{"compound": "Sr2TaVO6", "space_group": "I4/m", "method": "r2SCAN+U", "hole mass (in the ab plane) [m_e]": 7.0, "hole mass (along c) [m_e]": 9.3}